Simulation summary

Formula & Space group & System & Theory & Remark & Result & experiment \\
\hline
Hf2NbS3Te3 & P3m1 & Bi substituting for Nb, 1 in 4 & rVV10 & - & substitutional energy 1.84 eV & - \\
trirutile MgBi2O6 & - & Zn dopant on a Mg site, 1 in every 4 substituted & r2SCAN0 & - & calculated largest gap near E_F 2.212 eV; calculated occupied-unoccupied gap 2.212 eV & undoped MgBi2O6 (P42/mnm): optical gap = 1.8 eV (diffuse reflectance) \\
PbSnS2 & R3m & N substituting for S (6-fold site), 1 in 14 & hybrid DFT (HSE06) & - & calculated largest gap near E_F 0.504 eV; calculated occupied-unoccupied gap 0.000 eV & undoped PbSnS2 (Pnma): optical gap = 1.05 eV \\
C15 TaV2 & Fd-3m & Ca substituting for Ta, 1 in 8 & r2SCAN+SOC & - & substitutional energy 4.33 eV & - \\
In6AlSb7 & I-4m2, tetragonal & neutral Sb monovacancy (site 4 of 4), 28 atoms per supercell & DFT (r2SCAN) & - & mean outward NN displacement Δr around the defect -0.232 Å; largest displacement magnitude among host-lattice atoms 1.200 Å & - \\
CsCuAs & C2/m & - & hybrid DFT (HSE06) & - & calculated band gap E_g 0.00 eV & - \\
Sr2SnO4 & Cmce & In substituting for Sn, 1 in 4 & AM05 & doubtful: it includes the strain energy of another functional's geometry & substitutional energy 2.72 eV & - \\
B20 NiSi & P2_13, cubic & Pb dopant on a Ni site, 6.25% Pb doping & WC & - & density of states N(E) averaged over approximately E_F ± 0.4 eV 0.347 states/eV per atom & - \\
Ti4NbGa3 & I4/mmm & - & DFT (r2SCAN) & - & a-axis lattice constant 4.407 Å; unit cell dimension c 13.14 Å; ρ 6.422 g/cm³; mean distance to the closest neighbouring atom 2.709 Å; shortest interatomic distance d_min 2.696 Å & - \\
PdRuF6(10-10) surface & R-3, rhombohedral & 4.3 Å thick film & hybrid DFT (HSE06) & - & highest spin magnetic moment among all atomic sites 1.653 Bohr magnetons & - \\
In6AlGaAs2Sb6 & Cm & - & BLYP & doubtful: it includes the strain energy of another functional's geometry & ΔE_f -0.19 eV per atom & - \\
Hf4GaSnN2(11-20) surface & P-6m2, hexagonal & 6.4 Å thick film & HSE12s & doubtful: it includes the strain energy of another functional's geometry & surface energy per unit area 1.76 J/m2 & - \\
Ru2IrO6 & - & thin film exposing the (0001) face, around 8 Å thick, {111} surface in the parent cubic setting, substitutional S on the outermost O sites & rVV10 & - & density of states N(E) averaged over approximately E_F ± 0.2 eV 0.578 states/eV per atom & - \\
Au5Cu2(001) surface & C2/c, monoclinic & 3.6 Å thick film & r2SCAN+SOC & - & E_vac − E_F 4.78 eV & - \\
TiNb3C2N2 & R3m, rhombohedral & neutral N monovacancy (next to 3 Nb and 3 Ti), 32 atoms per supercell & hybrid DFT (HSE06) & - & density of states N(E) averaged over approximately E_F ± 0.4 eV 0.266 states/eV per atom & - \\
Hf3Zr2CN4(110) surface & I4/mmm, tetragonal & 9.1 Å thick film & DFT (PBEsol) & - & density of states N(E) averaged over approximately E_F ± 0.2 eV 0.324 states/eV per atom & - \\
high-pressure UO3 & - & Nb dopant on a U site, 1 in every 8 substituted & DFT (PBEsol) & - & a-axis lattice constant 5.133 Å; cell parameter along the b axis 5.470 Å; unit cell dimension c 7.336 Å; average nearest-neighbor distance at the 2-coordinate dopant site 1.928 Å; relative change in mean atomic volume -2.458 % & - \\
Ti6MoCu & I4/mmm & (100) surface, 6.4 Å film & DFT (r2SCAN) & - & density of states N(E) averaged over approximately E_F ± 0.2 eV 1.128 states/eV per atom & - \\
ordered Fe3Ni4Al0.5Ga0.5 & Cmmm, orthorhombic & - & DFT (PBEsol) & - & ΔE_f -0.16 eV per atom & - \\
Y3Au2Al & P4/mmm, tetragonal & - & vdW-DF & - & density of states N(E) averaged over approximately E_F ± 0.4 eV 0.645 states/eV per atom & - \\
HfS2Cl2 & C2/m & - & DFT (r2SCAN) & - & energy at which optical absorption first reaches 10 per micrometre 3.759 eV; reflectance R at λ = 589 nm 17.45 %; 589 nm refractive index 2.435; extinction coefficient κ (λ = 589 nm) 0.014; 193 nm refractive index 1.959; extinction coefficient κ (λ = 193 nm) 1.367 & - \\
Ca2Zn4AlSn3 & C222, orthorhombic & - & SG4 & - & ΔE_f -0.30 eV per atom & - \\
Ti3NbGe8 & C222, orthorhombic & neutral Ge monovacancy (next to 5 Ge, 1 Nb and 4 Ti), 24 atoms per supercell & DFT (PBEsol) & - & density of states N(E) averaged over approximately E_F ± 0.4 eV 0.478 states/eV per atom & - \\
TiAl2 & Pmmn & (100) surface, 7.7 Å film & DFT-LDA & doubtful: it includes the strain energy of another functional's geometry & surface energy per unit area 1.63 J/m2 & - \\